DFT results

According to HSE06, an In vacancy with added 2 H near the interface of amorphous Al2O3 on bixbyite In2O3(001) (3.7 Å into the bixbyite In2O3 from interface 1) (remark: one site in one model; not checked against measurements) has a binding energy (positive if bound) relative to 2 separate atoms of interstitial H 7.3 Å into the bixbyite In2O3 (Fermi level at the VBM of bixbyite In2O3) of 0.50 eV, a binding energy (positive if bound) relative to 2 separate atoms of interstitial H 7.3 Å into the bixbyite In2O3 (Fermi level at mid-gap of bixbyite In2O3) of 2.29 eV and a binding energy (positive if bound) relative to 2 separate atoms of interstitial H 7.3 Å into the bixbyite In2O3 (Fermi level at the CBM of bixbyite In2O3) of 3.84 eV.